Within LDA+SOC, the (0001) surface of dhcp Pd (P63/mmc) (11.3 Å film) is found to have a N(E) within ~0.2 eV of E_F of 2.147 states/eV per atom. Within HSE06@PBE, K2HgO2 (I4/mmm) is found to have a calculated minimum direct band gap of 3.792 eV. The (010) surface plane of gallium aluminum oxide GaAlO₃ (Cc) (8.4 Å slab) was studied in PBE, where its electron affinity equals 3.87 eV. Within PBE, a V_Cl⁰ center (5-fold site) in Suzuki-type Cl₈Li₆Mg (periodic cell with 30 atoms) is found to have a total spin moment per cell of 1 μ_B and a highest spin moment of any atom of 0.533 μ_B. Within PBEsol, Mg₄O₈SiSn (F-43m) is found to have a Hill-averaged shear modulus G_H of 81.34 GPa, a Young's modulus (Voigt–Reuss–Hill average) of 208.7 GPa, a frequency of the highest optical mode at Γ in the computed cell of 777.9 cm^-1 and an E_mix (ref. Mg₂SiO₄ and Mg₂SnO₄, both Fd-3m) of 30.84 meV/atom. Within PBE+D3(BJ), Mg4I5Br3 (Cm) is found to have an average distance between Br and its 3 nearest neighbours of 2.714 Å and an average distance between I and its 3 nearest neighbours of 2.889 Å. A (0001) film of Ti (about 12 Å thick) was studied in PBE, where its N(E) within ~0.2 eV of E_F equals 0.948 states/eV per atom. Within r2SCAN, a Hᵢ⁰ center in gallium antimonide GaSb (P3m1) (periodic cell with 36 atoms) is found to have a maximum host-atom displacement of 1.060 Å. CsCl-type CaCd was studied in revPBE, where its cell volume per atom equals 29.6 Å³/atom. a CoGePtSi(100) slab (P2₁) (9.6 Å slab) was studied in PBE, where its ⟨d_NN⟩ equals 2.386 Å, its geometric slab thickness excluding atomic radii equals 8.001 Å and its minimum interatomic distance equals 2.325 Å. Within r2SCAN, a V_W⁰ center (site 2 of 2) in tungsten molybdenum rhenium sulfide W₂MoReS₈ (Pmm2) (periodic cell with 24 atoms) (remark: doubtful: the cells may differ in a second way, such as a distortion that only some of them made, so their differences needn't come from the stated change) is found to have a N(E) within ~0.4 eV of E_F of 0.479 states/eV per atom. The (10-10) surface plane of Ag-Ni-Sn compound AgNiSn₂ (P-3m1) (3.6 Å slab) was studied in PET-OMAD-S (machine-learned potential), where its γ_surf equals 0.90 J/m^2.